formula; symmetry; system; functional; remark; result
gaseous tris(trimethylsilyl)antimony (Sb(SiMe3)3); -; Sb atom (bonded to 3 Si), isolated molecule; RPBE ΔSCF on r²SCAN+rVV10 geometries; "its lab check passed, but lacked some of these elements; its calibration, in a metal, may not carry over"; Sb 3d5/2 core-electron binding energy (CEBE) relative to vacuum after calibration to a single measured line 532.95 eV
cyclo[CH₂CH₂CH₂CH₂CHCH]/tetragonal MoSi₂(112) (Si-terminated); -; -; rev-vdW-DF2; -; "change in zero-point energy upon adsorption 0.04 eV; q_Bader(ads) -1.14 e; work-function difference between the surface with and without the adsorbate, one adsorbate per 1.24 nm² -0.37 eV; maximum harmonic vibrational wavenumber of the adsorbate 2965 cm^-1"
Al_Zr substitutional defect in amorphous Ni₅₀Zr₅₀; -; mean across local environments, one per site; r2SCAN meta-GGA; "not checked against measurements; a learned potential made the glass; only 2 sites gave a value; sites were chosen for an easy hop of the host's atom"; Em (hop into adjacent Zr vacancy) 0.31 eV
hydroxylated α-Al₂O₃(0001) surface with 15.3 bridging OH groups per nm²; -; "Si atom (in ClH2Si; bonded to 2 H and Cl, and to O of the surface) of the adsorbed product of the step O-H* + SiH2Cl2 → O-SiH2Cl* + HCl, θ = 0.73 nm⁻²"; HSE06 ΔSCF on r²SCAN+rVV10 geometries; "not checked against measurements; the product may have lower forms"; Si 2p3/2 CLS (reference: Si bonded to 2 H and 2 Cl in SiH₂Cl₂ gas) -2.46 eV
gaseous ZnEt2(OMe2); -; -; PBE0-D3(BJ); -; "R(Zn-C), central atom-ligand 1.953 angstrom; R(Zn-O), central atom-ligand 2.468 angstrom; q(Zn) of the central atom, IAO 1.18 e; net atomic charge of the central zinc atom by Bader partitioning 0.85 e"
CaSi₂ (calcium disilicide); R3̄m; Si vacancy (V(Si)); RPBE + transition-state theory with r²SCAN vibrations; the same calculation in r2SCAN missed its lab check on diffusion in compounds; log10 D_defect (cm²/s) at 300 °C, in-plane (⊥ c) -4.7
supported cluster of 6 cobalt atoms on bare β-Mo₂N(001); -; most stable structure located, not reacted with the substrate; r²SCAN+rVV10; "this method missed its lab check; rests on an intact structure that is metastable against reacting with the surface; the program warned about an electronic state; the slab's magnetism may be an artefact; a cluster changed between flat and heaped in this method; the flat form isn't level"; E_(N−1) + E1 − EN (adsorbed clusters and isolated adatom) 0.34 eV
solid Ti(C7H9N)Br4 (C7H9N has SMILES Cc1cccc(C)n1); -; crystal type: molecular, space group: C2, formula units per primitive cell: 2; rev-vdW-DF2; this method missed its lab check on differences between like compounds; Δ_subE_ZPE -2.2 kJ/mol
one Ru atom adsorbed on 2% biaxially tensile-strained free-standing pristine monolayer 1H-WSe₂; -; -; rev-vdW-DF2 on r²SCAN+rVV10 geometries; not checked against measurements; permeation barrier across the sheet, referenced to the lowest-energy site 0.93 eV
gaseous GaHBr; -; name: bromohydridogallium; binary-encounter-Bethe (BEB) theory on Hartree-Fock orbitals with an ωB97M-V threshold; not checked against measurements; "electron collisional ionisation rate coefficient in a Maxwellian plasma with kT_e = 2 eV 3.7e-16 m³/s; electron collisional ionisation rate coefficient in a Maxwellian plasma with kT_e = 3 eV 2.6e-15 m³/s; electron collisional ionisation rate coefficient in a Maxwellian plasma with kT_e = 5 eV 1.5e-14 m³/s; electron collisional ionisation rate coefficient in a Maxwellian plasma with kT_e = 10 eV 6.6e-14 m³/s"
HfO₂ in space group Pca2₁ (No. 29); -; (011)-oriented film under -3% epitaxial (biaxial) strain, coherent switching by the shift-across (SA) path through Pbcm; r²SCAN+rVV10; "this method missed its lab check; real films switch at far lower fields"; "intrinsic switching field from the maximum slope of the energy path, forward 16.8 MV/cm; backward-switching intrinsic Ec, from the steepest gradient of the energy–polarization path 16.8 MV/cm"
the gas-phase dissociative ionization e⁻ + MnOCl → MnO + Cl⁺ + 2 e⁻; -; -; CCSD(T)//ωB97X-D3(BJ); not checked against measurements; thermochemical threshold Eth(0 K) 16.62 eV